First-principles data

Compound & System & Theory & Remark & Net Ru growth per cycle (100 °C) [atoms/nm²] & Net Ru growth per cycle (200 °C) [atoms/nm²] & Net Ru growth per cycle (300 °C) [atoms/nm²] & Net Ru growth per cycle (400 °C) [atoms/nm²] \\
\hline
two-step thermal ALD of Ru on Ru(0001), with a ruthenocene dose followed by a CH$_{3}$OH dose & doses: 10 Pa for 2 s then 100 Pa for 10 s, with 5 s purges & a mean-field microkinetic model on optB88-vdW//rev-vdW-DF2 (worse than guessing on published processes) & this model missed its lab check; the model has no sink for the precursor's carbon, so any that stays limits growth; no growth of Ru, with solid C favoured; that may be false, as this functional puts deposition too far uphill & 0.00 & 0.00 & 0.00 & 0.00 \\